Computed values

## rhombohedral YOF, $\mathrm{Ar_{i}}$
DD-RSH-CAM results
remark: a lower state may be missing; the carriers may be the host's own; a charge may not be stable; the host's gap may be too wide; this method missed its lab check
transition level above valence band (+1/0): 2.05 eV
transition level below conduction band (+1/0): 6.47 eV
transition level above valence band (0/-2): 7.76 eV
transition level below conduction band (0/-2): 0.77 eV

## β-Ga2O3 in C2/m, S on O's site next to a vacancy of Ga, on the Ga site with 4 O neighbours at a mean 1.84 Å and the O site with 3 Ga neighbours at a mean 1.87 Å, net spin 0 μB at charge +3 and 1 μB at charge +2
r2SCAN results
remark: it has rearranged away from the named sites; the same atoms are lower as another defect; one charge is never the lowest (negative U); this method missed its lab check
transition level above valence band (+3/+2): 2.39 eV
transition level below conduction band (+3/+2): 0.63 eV